DFT results

K<sub>2</sub>Li<sub>2</sub>TiSe<sub>4</sub> (space group C2/m, No. 12) / HSE12 (remark: doubtful) / effective mass of electrons: 0.59 m_e
SrCaNb<sub>2</sub>N<sub>2</sub>O<sub>4</sub> (space group I4mm, No. 107) / HSE06 (remark: doubtful) / effective mass of electrons: 0.63 m_e
CuAg<sub>2</sub>C<sub>3</sub>N<sub>3</sub>Se<sub>3</sub> (space group Cm, No. 8) / PBEsol / effective mass of electrons: 0.45 m_e
In<sub>4</sub>AlN<sub>5</sub> (space group I-4m2, No. 119) / LDA (remark: doubtful: the gap is so narrow that the bands may be inverted) / effective mass of electrons: 0.05 m_e
rhombohedral NaSbF₆ (space group R3̄), in the NaBiF₆ lattice / r2SCAN / effective mass of electrons: 0.91 m_e
Be<sub>2</sub>Zn<sub>2</sub>Te<sub>3</sub>S (space group Pm, No. 6) / SG4 / effective mass of electrons: 0.31 m_e
CsRbAuSb (space group P2<sub>1</sub>/m, No. 11) / SCAN+rVV10 (remark: doubtful) / effective mass of electrons: 0.62 m_e
AuGaSe<sub>2</sub> (space group P4<sub>2</sub>/m, No. 84) / LDA (remark: doubtful: it relaxed to a cell whose proportions differ from the given one's by over 8%) / effective mass of electrons: 0.54 m_e
Sr<sub>5</sub>S<sub>4</sub>Se (space group C2/m, No. 12) / r2SCAN (remark: doubtful) / effective mass of electrons: 0.41 m_e
Be<sub>2</sub>CdZnS<sub>4</sub> (space group P3m1, No. 156) / AM05 / effective mass of electrons: 0.29 m_e
BaPb<sub>2</sub>SrO<sub>4</sub> (space group P4/mmm, No. 123) / HSE03 / effective mass of electrons: 0.17 m_e
Ca<sub>2</sub>AlTaO<sub>6</sub> (space group Fm-3m, No. 225) / PBEsol / effective mass of electrons: 0.73 m_e